Computed values

* Co2Al5 [C2/m], (100) surface, 4.2 Å film: PBE electronic density of states near the Fermi level (within about 0.2 eV) 0.705 states/eV per atom
* (001) bcc Fe surface [No. 229], d_slab = 11.3 Å: PBE (remark: doubtful) electronic density of states near the Fermi level (within about 0.2 eV) 1.182 states/eV per atom
* Ga2Zr3 [No. 127]: PBE electronic density of states near the Fermi level (within about 0.2 eV) 1.121 states/eV per atom
* (100) Pt2GeSi surface [No. 51], d_slab = 7.3 Å: PBEsol electronic density of states near the Fermi level (within about 0.2 eV) 0.268 states/eV per atom
* (11-20) Sn5Ba surface [No. 191], d_slab = 10.7 Å: PBEsol (remark: doubtful) electronic density of states near the Fermi level (within about 0.2 eV) 0.426 states/eV per atom
* AlNi, (110) surface slab, thickness ≈ 10 Å, In substituted for the outermost Al: WC electronic density of states near the Fermi level (within about 0.2 eV) 0.513 states/eV per atom
* (0001) Hg3Li surface [No. 194], d_slab = 7.2 Å: r2SCAN (remark: doubtful) electronic density of states near the Fermi level (within about 0.2 eV) 0.472 states/eV per atom
* YPtCd [I4mm], (110) surface, 10.3 Å film: PBEsol electronic density of states near the Fermi level (within about 0.2 eV) 0.482 states/eV per atom
* NaBi [P4/mmm], (110) surface, 7.3 Å film: PBE electronic density of states near the Fermi level (within about 0.2 eV) 0.925 states/eV per atom
* YHg [Pm-3m]: r2SCAN electronic density of states near the Fermi level (within about 0.2 eV) 0.762 states/eV per atom, mean Fermi velocity ⟨v_F⟩ 4.829 10⁵ m/s
* (111) Ru surface [No. 225], d_slab = 6.5 Å: r2SCAN electronic density of states near the Fermi level (within about 0.2 eV) 0.929 states/eV per atom
* HfTi2NbN4 [C2/m], (010) surface, 7.6 Å film: r2SCAN+SOC electronic density of states near the Fermi level (within about 0.2 eV) 0.548 states/eV per atom
* δ-WN [No. 187]: PBE electronic density of states near the Fermi level (within about 0.2 eV) 0.519 states/eV per atom, mean Fermi velocity ⟨v_F⟩ 6.978 10⁵ m/s
* TiHf3C4 [No. 166]: LDA electronic density of states near the Fermi level (within about 0.2 eV) 0.147 states/eV per atom
* CoFeO2 [No. 123]: PBEsol (remark: not the ground state) electronic density of states near the Fermi level (within about 0.2 eV) 0.915 states/eV per atom, mean Fermi velocity ⟨v_F⟩ 1.427 10⁵ m/s, polycrystalline shear modulus in the Voigt-Reuss-Hill approximation 15.95 GPa, VRH-averaged elastic modulus E 46.61 GPa, C11 222.9 GPa, C12 222.4 GPa
* (0001) α-Co surface [No. 194], d_slab = 17.8 Å: PBEsol electronic density of states near the Fermi level (within about 0.2 eV) 0.866 states/eV per atom, electron spin polarization in an energy window around E_F -64.13 %, maximum atom-resolved spin moment 1.682 Bohr magnetons
* Co2CaAs2, (101) surface slab, slab thickness of about 11 Å, indexed in the ordered cell, As atoms nearest the surface replaced with P: PBE electronic density of states near the Fermi level (within about 0.2 eV) 0.697 states/eV per atom, electron spin polarization in an energy window around E_F 7.00 %, maximum atom-resolved spin moment 0.472 Bohr magnetons
* (110) MoWSi4 surface [No. 123], d_slab = 9.1 Å: PBEsol electronic density of states near the Fermi level (within about 0.2 eV) 0.477 states/eV per atom
* BiPb, (001) surface slab, thickness ≈ 13 Å, Ge substituted for the outermost Pb: PBEsol (remark: doubtful) electronic density of states near the Fermi level (within about 0.2 eV) 0.642 states/eV per atom
* Bi2Te3-type In2Te3 [No. 166], atomically thin sheet, 2-layer: LDA (remark: doubtful) electronic density of states near the Fermi level (within about 0.2 eV) 0.353 states/eV per atom
* (11-20) CoMn surface [No. 187], d_slab = 8.5 Å: PBEsol (remark: doubtful) electronic density of states near the Fermi level (within about 0.2 eV) 1.946 states/eV per atom
* TaNbC, (11-20) film, about 9 Å thick: PBE electronic density of states near the Fermi level (within about 0.2 eV) 0.588 states/eV per atom
* (10-10) CuCo surface [No. 164], d_slab = 4.3 Å: PBEsol electronic density of states near the Fermi level (within about 0.2 eV) 0.891 states/eV per atom, electron spin polarization in an energy window around E_F -63.26 %, maximum atom-resolved spin moment 1.721 Bohr magnetons
* (11-20) Ge5Si2C3 surface [No. 160], d_slab = 5.2 Å: r2SCAN electronic density of states near the Fermi level (within about 0.2 eV) 0.273 states/eV per atom